Calculated properties

compound & space group & case & method & remark & result \\
\hline
InBiO$_{2}$ & R-3m & (11-20) facet, 8.4 Å film & HISS & - & density of states within about 0.2 eV of the Fermi level 0.205 states/eV per atom \\
NiBiTe & Pmn21 & - & MS-B86bl & - & density of states within about 0.2 eV of the Fermi level 0.600 states/eV per atom \\
Ti3FeN & Cmcm & (110) surface, 5.7 Å film & HSE06 hybrid DFT & - & density of states within about 0.2 eV of the Fermi level 0.356 states/eV per atom \\
SrCu$_{2}$Si$_{2}$ & I4/mmm & (100) facet, 6.2 Å film & r2SCAN meta-GGA & doubtful & density of states within about 0.2 eV of the Fermi level 0.428 states/eV per atom \\
Mg$_{5}$AgIn$_{4}$ & P4/mmm & (110) facet, 4.6 Å film & DFT-LDA & - & density of states within about 0.2 eV of the Fermi level 0.491 states/eV per atom \\
CaGaAl2 & Pnma & (001) surface, 5.6 Å film & GGA-PBEsol & doubtful & density of states within about 0.2 eV of the Fermi level 0.474 states/eV per atom \\
ScRhGe & Pnma & (010) surface, 8.2 Å film & HSE06 hybrid DFT & - & density of states within about 0.2 eV of the Fermi level 0.444 states/eV per atom \\
Zr2PdH2 & - & (100) film, about 8 Å thick, with Br for the outermost H & HSE06 hybrid DFT & - & density of states within about 0.2 eV of the Fermi level 0.502 states/eV per atom \\
Cu$_{3}$Sn$_{2}$Bi & P6$_{3}$/mmc & (10-10) facet, 7.3 Å film & GGA-PBEsol & - & density of states within about 0.2 eV of the Fermi level 0.425 states/eV per atom \\
Sr2CuSi & R3m & - & r2SCAN+SOC & - & density of states within about 0.2 eV of the Fermi level 0.631 states/eV per atom; mean Fermi velocity 3.649 10⁵ m/s \\
BaSr$_{2}$Zn & P4/mmm & (110) facet, 11.2 Å film & GGA-PBEsol & - & density of states within about 0.2 eV of the Fermi level 1.235 states/eV per atom \\
Ba$_{2}$Cu$_{3}$O$_{5}$ & Immm & (010) facet, 5.9 Å film & r2SCAN+rVV10 & - & density of states within about 0.2 eV of the Fermi level 0.517 states/eV per atom \\
hafnium(III) nitride & - & film, in (11-20) orientation,, about 8 Å thick & r2SCAN meta-GGA & - & density of states within about 0.2 eV of the Fermi level 0.288 states/eV per atom \\
ScHfZn$_{2}$ & Fm-3m & (110) facet, 9.3 Å film & LDA (VWN) & - & density of states within about 0.2 eV of the Fermi level 1.025 states/eV per atom \\
SnGe7C2 & I-4m2 & (100) surface, 3.7 Å film & HSE06 hybrid DFT & doubtful & density of states within about 0.2 eV of the Fermi level 0.203 states/eV per atom \\
SnSi3C2Ge2 & Fmm2 & (110) surface, 7.4 Å film & r2SCAN meta-GGA & - & density of states within about 0.2 eV of the Fermi level 0.191 states/eV per atom \\